| formula | symmetry | system | method | remark | result |
|---|---|---|---|---|---|
| UMn4P2 | P42/mnm | (001) surface, 8.9 Å film | PBEsol | doubtful | mean distance to the nearest neighbour 2.321 Å; distance between the film's outermost nuclei 7.328 Å; shortest distance between two atoms 2.166 Å |
| MnCuGa | P$\bar{6}$m2, No. 187 | - | PBEsol | - | density of states within about 0.2 eV of the Fermi level 0.486 states/eV per atom; mean Fermi velocity 4.526 10⁵ m/s; spin polarisation near the Fermi level -22.56 %; shear modulus (Hill average) 71.86 GPa; Young's modulus (Hill average) 182.7 GPa; elastic constant C11 253.2 GPa |
| Zn3GaO4 | I-42m | neutral O vacancy, 32-atom cell | PBEsol | - | density of states within about 0.4 eV of the Fermi level 0.106 states/eV per atom |
| CaZn$_{2}$AlSi(100) | I$\bar{4}$m2, No. 119 | 10.0 Å thick | HSE06 | - | density of states within about 0.2 eV of the Fermi level 0.272 states/eV per atom |
| Al2SiSe | I-42d | As substituting for Si, 1 in 8 | r2SCAN | - | lattice constant a 5.714 Å; lattice constant c 11.44 Å; mean distance from the doped site to its 4 nearest neighbours 2.472 Å; change in volume per atom -0.446 % |
| Hf$_{2}$SnGeO$_{8}$ | Pmmm, No. 47 | neutral Hf vacancy (site 2 of 3), supercell of 24 atoms | PBEsol | - | net spin moment of the cell 3.925 μB; largest spin moment on one atom 0.492 μB |
| Sr5Ca | Pmmn | - | BLYP | - | theoretical gap between filled and empty levels 0.000 eV |
| Mg$_{4}$Cd$_{5}$HgTe$_{10}$ | C222, No. 21 | - | PET-MAD-S 1.6 (machine-learned potential) | - | formation energy -0.75 eV per atom |
| PdZnIn4 | P4/mmm | Tl substituting for In, 1 in 16 | r2SCAN | - | lattice constant a 4.566 Å; lattice constant c 6.488 Å; mean distance from the doped site to its 10 nearest neighbours 3.087 Å; change in volume per atom 0.788 % |
| Li2BF5 | Fddd | - | r2SCAN | - | lattice constant a 7.257 Å; lattice constant b 7.265 Å; lattice constant c 11.86 Å |
| InGaS3 | Cmc21 | - | HSEsol | - | median energy of the optical transitions 6.673 eV |
| Y$_{5}$HfN$_{6}$ | C2/m, No. 12 | neutral Y vacancy (site 2 of 3), 36-atom cell, μ$_{i}$ = μ$_{i}$(pure element) | r2SCAN | - | formation energy 4.85 eV |
| YNiIn$_{2}$ | Cmcm, No. 63 | Zn atom occupying a Ni lattice site, substitution level 1/8 | LDA | - | density of states within about 0.4 eV of the Fermi level 0.444 states/eV per atom |
| CdTiTeO6 | P312 | (11-20) surface, 7.7 Å film | HSE06 | - | surface energy 1.14 J/m² |
| Ba$_{3}$SrTa$_{2}$O$_{9}$ | P$\bar{3}$m1, No. 164 | Rb atom occupying a Ba lattice site (12-fold site), 11.1% Rb-doped | rev-vdW-DF2 | - | net spin moment of the cell 0.999 μB; largest spin moment on one atom 0.092 μB |
| HfTa$_{2}$Mn$_{3}$ | - | (110) surface slab, thickness ≈ 9 Å | PBEsol | - | work function 4.66 eV |
| Ta4CoNiAl6 | P2/m | - | r2SCAN | - | density of states within about 0.4 eV of the Fermi level 0.650 states/eV per atom; energy of mixing from Ta2NiAl3 and Ta2CoAl3 in the R-3m structure 1.470 meV/atom |
| Mg$_{5}$Zn$_{3}$ | C2/m, No. 12 | - | r2SCAN | doubtful | density of states within about 0.4 eV of the Fermi level 0.289 states/eV per atom |
| HCoOCl | P6$_{3}$mc, No. 186 | - | r2SCAN | - | net magnetic moment 0.75 μB per atom |
| Ir6Zn5Ge | Cmmm | (010) surface, 6.4 Å film | r2SCAN | - | surface energy 1.98 J/m² |
| Cs$_{2}$SrCdCl$_{6}$ | Fm$\bar{3}$m, No. 225 | neutral Cl vacancy, supercell of 30 atoms | HSE06 | - | theoretical widest gap near the Fermi level 2.777 eV; theoretical gap between filled and empty levels 1.075 eV; net spin moment of the cell 1 μB; largest spin moment on one atom 0.260 μB |
| PtNi$_{2}$ | C2/m, No. 12 | - | N12 | - | net magnetic moment 0.52 μB per atom |
| BaNiO3 | P63mc | Na substituting for Ni, 1 in 6 | PBEsol+SOC | - | net spin moment of the cell 2.964 μB; largest spin moment on one atom 0.334 μB; largest orbital moment on one atom, in size 0.019 μB |
| zinc-blende GaN | - | Zr atom occupying a Ga lattice site, substitution level 1/16 | BEEF-vdW | doubtful | substitution energy -0.24 eV |